Within r²SCAN ΔSCF on r²SCAN+rVV10 geometries, a C atom (bonded to 3 H and C; C-C 1.47 Å) of intact adsorbed acetone on dried amorphous SiO2, with strained, exposed Si and 1.4 free OH per nm² (coverage 0.69 per nm²) (remark: its lab check passed, but had no case like this; one small patch, and a learned potential made the glass; the surface is metastable, as it has a lower form; at best metastable, as a reacted form is lower) is found to have a C 1s core-level binding energy (CLBE, from the surface's pre-adsorption vacuum level, aligned to one measured peak) of 291.81 eV.